Compound & Symmetry & System & Theory & Remark & Result \\
\hline
zirconium niobium nitride (Zr$_2$NbN$_3$) & P$\bar{3}$m1 & +3.6% biaxial strain in the (11-20) plane, other dimensions held & PET-OMAD-S (machine-learned potential) & - & strain energy E$_s$ 50.70 meV per atom; mean in-plane stress σ$_∥$ (positive = tensile) 18.15 GPa \\
yttrium tantalum niobium oxide (Y$_2$TaNbO$_8$) & P2 & -3% uniaxial strain along [010] & SevenNet-0 (machine-learned potential) & - & strain energy E$_s$ 4.509 meV per atom; uniaxial stress (tension positive) -4.016 GPa \\
Sn5Ge3Si2 & Cm & +1% biaxial strain in the (001) plane, other dimensions held & GFN1-xTB (tight binding) & - & strain energy E$_s$ 2.601 meV per atom; mean in-plane stress σ$_∥$ (positive = tensile) 1.459 GPa \\
sodium lanthanum ruthenium oxide (NaLaRu$_2$O$_6$) & Amm2 & +2% biaxial strain in the (001) plane & MACE-MPA-0 (machine-learned potential) & - & strain energy E$_s$ 7.333 meV per atom; mean in-plane stress σ$_∥$ (positive = tensile) 4.878 GPa \\
wurtzite InN & P63mc & +0.8% biaxial strain in the (0001) plane & PET-OMat-S (machine-learned potential) & - & strain energy E$_s$ 1.392 meV per atom; mean in-plane stress σ$_∥$ (positive = tensile) 1.721 GPa \\
GeSi$_7$ & Pm & +1.5% shear strain between [010] and [100] & Tersoff (force field) & - & strain energy E$_s$ 0.670 meV per atom; stress in shear 0.700 GPa \\
Al$_2$SSe & - & 2D slab, +3% biaxial strain in its plane & revPBE & - & strain energy E$_s$ 13.74 meV per atom; mean normal membrane stress (tension positive) 2.484 N/m \\
GeNi$_4$Si$_3$ & R3 & +3% biaxial strain in the (0001) plane, other dimensions held & MACE-MPA-0 (machine-learned potential) & - & strain energy E$_s$ 22.48 meV per atom; mean in-plane stress σ$_∥$ (positive = tensile) 9.321 GPa \\
BHfNTi & R3m & +1% biaxial strain in the (0001) plane & PET-MAD-S 1.6 (machine-learned potential) & - & strain energy E$_s$ 3.244 meV per atom; mean in-plane stress σ$_∥$ (positive = tensile) 4.332 GPa \\
C & Fd-3m & +5.4% shear strain between [110] and [001] & PBE+D3(BJ) & - & strain energy E$_s$ 29.64 meV per atom; stress in shear 30.63 GPa \\
CoPd & P-6m2 & +0.75% uniaxial strain along [0001] & EAM (force field) & - & strain energy E$_s$ 0.409 meV per atom; uniaxial stress (tension positive) 1.327 GPa \\
GdTaO4 & P2/c & +3% biaxial strain in the (100) plane & SevenNet-l3i5 (machine-learned potential) & - & strain energy E$_s$ 14.95 meV per atom; mean in-plane stress σ$_∥$ (positive = tensile) 5.632 GPa \\
C$_5$Si$_4$Sn & P3m1 & +0.75% biaxial strain in the (0001) plane & MACE-MPA-0 (machine-learned potential) & - & strain energy E$_s$ 1.804 meV per atom; mean in-plane stress σ$_∥$ (positive = tensile) 3.256 GPa \\
NiAuMg$_2$ intermetallic & P4/mmm & +1% biaxial strain in the (110) plane & PET-OMAD-S (machine-learned potential) & doubtful: it relaxed to a cell whose proportions differ from the given one's by over 8% & strain energy E$_s$ 0.679 meV per atom; mean in-plane stress σ$_∥$ (positive = tensile) 0.737 GPa \\
Ga$_2$NP & P3m1 & -3.6% biaxial strain in the (0001) plane & PET-OMAD-S (machine-learned potential) & - & strain energy E$_s$ 27.11 meV per atom; mean in-plane stress σ$_∥$ (positive = tensile) -8.279 GPa \\
hafnium zirconium sulfide (HfZrS$_4$) & - & 2D slab, +1.5% biaxial strain in its plane & SevenNet-l3i5 (machine-learned potential) & - & strain energy E$_s$ 4.815 meV per atom; mean normal membrane stress (tension positive) 1.283 N/m \\
LuAP & R3m & -2% biaxial strain in the (0001) plane & DFT-PBE & - & strain energy E$_s$ 7.572 meV per atom; mean in-plane stress σ$_∥$ (positive = tensile) -5.220 GPa \\
cubic perovskite strontium stannate & - & +2% uniaxial strain along [001] & rigid-ion Morse (force field) & - & strain energy E$_s$ 3.853 meV per atom; uniaxial stress (tension positive) 4.457 GPa \\
indium gallium nitride (In$_3$GaN$_4$) & P$\bar{4}$3m & +1.5% biaxial strain in the (001) plane & DFT-PBEsol & - & strain energy E$_s$ 2.825 meV per atom; mean in-plane stress σ$_∥$ (positive = tensile) 2.195 GPa \\
Bi$_2$GeTe$_4$ & R3m & +3% biaxial strain in the (0001) plane, other dimensions held & rVV10 & doubtful & strain energy E$_s$ 15.56 meV per atom \\
Bi$_2$ClO$_4$Y & P4/mmm & +2.25% biaxial strain in the (110) plane & PET-OMat-S+D3(BJ) (machine-learned potential) & - & strain energy E$_s$ 8.054 meV per atom; mean in-plane stress σ$_∥$ (positive = tensile) 3.348 GPa \\
yttrium bismuth vanadium oxide (YBiV$_2$O$_8$) & I$\bar{4}$m2 & +3% biaxial strain in the (110) plane, other dimensions held & DFT-PBEsol & doubtful & strain energy E$_s$ 21.27 meV per atom \\
AsFe$_4$P & P4mm & +2.4% biaxial strain in the (001) plane, other dimensions held & SevenNet-0 (machine-learned potential) & - & strain energy E$_s$ 10.26 meV per atom; mean in-plane stress σ$_∥$ (positive = tensile) 5.322 GPa \\
niobium titanium tungsten oxide (Nb$_2$TiWO$_8$) & Cm & +1.5% uniaxial strain along [001] & SevenNet-0 (machine-learned potential) & - & strain energy E$_s$ 0.679 meV per atom; uniaxial stress (tension positive) 1.210 GPa \\